{"compound": "(010)-oriented Ga3P2As surface", "space_group": "Cc", "system": "17.5 Å thick layer", "method": "HSE06", "mean distance to the closest neighbouring atom [Å]": 2.369, "film thickness (nucleus to nucleus) [Å]": 16.16, "smallest interatomic separation [Å]": 2.320}
{"compound": "(100)-oriented PbClI surface", "space_group": "P4/nmm", "system": "7.1 Å thick layer", "method": "HISS+SOC", "remark": "doubtful: it includes the strain energy of another functional's geometry", "specific surface energy [J/m2]": 0.10}
{"compound": "(10-10)-oriented La6IrCo surface", "space_group": "R-3", "system": "7.8 Å thick layer", "method": "r2SCAN", "electron work function [eV]": 2.68}
{"compound": "SrNiO3", "space_group": "P63mc", "system": "(10-10) surface, 4.6 Å film", "method": "HSE06", "computed direct band gap [eV]": 3.345}
{"compound": "(10-10)-oriented Sc4PdCu2Ga surface", "space_group": "R-3m", "system": "6.6 Å thick layer", "method": "PBEsol", "electron work function [eV]": 3.43}
{"compound": "Sn3GeSSe7", "space_group": "P3m1", "system": "Br substituting for Se (site 6 of 7), 1 in 21", "method": "rev-vdW-DF2", "substitutional energy [eV]": -0.76}
{"compound": "Y2Se3", "space_group": "C2/m", "system": "neutral V_Y defect (site 1 of 3), 30-site supercell, μ_Se at the Se-rich limit", "method": "HSE06", "remark": "doubtful: it includes the strain energy of another functional's geometry", "energy of formation [eV]": 4.43}
{"compound": "(100)-oriented Pt2CuZn surface", "space_group": "I4/mmm", "system": "7.9 Å thick layer", "method": "HSE06", "computed Eg [eV]": 0.00}